Task: estimate the HISS result for N on O's site with added H near the interface of amorphous Al2O3 on amorphous In3GaZn2O8 (2.4 Å into the amorphous In3GaZn2O8 from interface 1) (remark: one site in one model; a metastable level in HSE06; the glass itself may hold the carrier; the passivant doesn't stay bonded at the defect; includes a wider rearrangement of the stack; the same calculation in HSE06 missed its lab check).
Answer: transition level above valence band of amorphous In3GaZn2O8 (+2/+1) 2.55 eV

Q: What does DFT-r2SCAN give for N substituting for O near the a-HfO$_{2}$/a-In$_{3}$GaZn$_{2}$O$_{8}$ interface (layer: amorphous In$_{3}$GaZn$_{2}$O$_{8}$, distance from interface 1: 2.6 Å, bonded atoms: 3 In + 1 Zn) (remark: one site in one model; the glass itself may hold the carrier; includes a wider rearrangement of the stack; not converged with the cell's size; its depth differs with its charge; the same calculation in HSE06 missed its lab check)?
A: The transition level above valence band of amorphous In3GaZn2O8 (+5/+4) is 0.60 eV and the transition level above valence band of amorphous In3GaZn2O8 (+4/-1) is 0.84 eV.